Simulation summary

According to EAM (force field), the Ti-Al compound Ti5Al11 (space group P4mm) (uniaxially strained by +3.6% along [110]) has a strain energy of 8.423 meV/atom and a stress along the uniaxial loading direction (positive for tension) of 4.039 GPa. At the SG4 level, GeSi5 (space group C222) ((001)-plane biaxial strain: -1.5%) shows a strain energy of 4.809 meV/atom and an average in-plane stress (tensile positive) of -2.554 GPa. According to MACE-MPA-0 (machine-learned potential), the barium manganese arsenide BaMn2As2 (space group I4/mmm) ((100)-plane biaxial strain: -1%) has a strain energy of 1.713 meV/atom and an average in-plane stress (tensile positive) of -1.367 GPa. At the PET-MAD-S 1.6 (machine-learned potential) level, CSi4 (space group Imm2) ((001)-plane biaxial strain: +4.5%, cell clamped out of plane) shows a strain energy of 47.35 meV/atom and an average in-plane stress (tensile positive) of 10.01 GPa. At the TM level, the indium nitride InN (space group P42/mnm) ((001)-plane biaxial strain: -1%) shows a strain energy of 1.405 meV/atom and an average in-plane stress (tensile positive) of -1.145 GPa. According to MACE-MPA-0 (machine-learned potential), cubic Laves phase Co2Y ((111)-plane biaxial strain: +0.8%) has a strain energy of 0.909 meV/atom and an average in-plane stress (tensile positive) of 1.174 GPa. At the SevenNet-0 (machine-learned potential) level, Rb2TeO2F4 (space group I4/m) (-2.25% uniaxial strain along [100], other dimensions held) shows a strain energy of 0.545 meV/atom and a stress along the uniaxial loading direction (positive for tension) of -0.376 GPa. At the MACE-MPA-0 (machine-learned potential) level, Bi2O2Se3Sr2 (space group C2/m) ((001)-plane biaxial strain: +3%) shows a strain energy of 11.76 meV/atom and an average in-plane stress (tensile positive) of 2.214 GPa. At the DFT (PBEsol) level, the cesium lanthanum sulfide CsLaS2 (space group R-3m) ((11-20)-plane biaxial strain: -0.8%) shows a strain energy of 1.108 meV/atom and an average in-plane stress (tensile positive) of -0.660 GPa. According to DFT (PBEsol), the cadmium mercury zinc telluride CdHgZn2Te4 (space group Cm) ((001)-plane biaxial strain: +1%, cell clamped out of plane) has a strain energy of 1.400 meV/atom and an average in-plane stress (tensile positive) of 0.979 GPa. According to MACE-MPA-0 (machine-learned potential), the Hf-Mo-W-Pb compound Hf4MoWPb2 (space group P4/mmm) ((100)-plane biaxial strain: +3%) has a strain energy of 14.40 meV/atom and an average in-plane stress (tensile positive) of 3.464 GPa. At the r2SCAN meta-GGA level, Hg3SSe2 (space group P3m1) (uniaxially strained by -2% along [0001]) shows a strain energy of 2.137 meV/atom and a stress along the uniaxial loading direction (positive for tension) of -1.164 GPa.